DFT results

## ordered Mg0.5Cd0.5SnP2(114) surface (No. 82)
r2SCAN results
surface energy σ: 0.84 J/m2